Formula & Case & Method & Remark & E_mix (reference: BiOCl and YOCl sheets of the same type) [meV per atom] \\
\hline
YBiO2Cl2 & sheet & GGA-PBEsol & doubtful: the cell and its end members may not have kept one structure & 9.127 \\